Computed values

1. HfZrC$_2$ in R-3m, no. 166, $\mathrm{Va_{C}}^{0}$ defect, 28-atom cell, from the pure elements: DFT-PBE defect formation energy 1.21 eV